Calculated properties

At the r²SCAN level, MoPtTi2 (space group Fm-3m, cubic) shows a density of 10.46 g/cm³, a mean nearest-neighbor separation of 2.712 Å, an a-axis lattice constant of 6.263 Å and an average distance from the Pt site to its 8 nearest neighbors of 2.712 Å.